{"formula": "Cs2CoO3", "sg": "Cmce", "xc": "HSE", "calculated band gap E_g [eV]": 3.06}
{"formula": "tricalcium dinitride", "sg": "Ia-3", "xc": "HSE", "calculated band gap E_g [eV]": 2.05, "expt.": "band gap 1.55 eV (α, anti-bixbyite)"}
{"formula": "Tl2Cr3Te6", "sg": "C2/m", "xc": "r²SCAN+rVV10", "calculated band gap E_g [eV]": 0.00}
{"formula": "SrCu3Mn4O12", "sg": "Im-3", "xc": "HSE", "calculated band gap E_g [eV]": 1.39}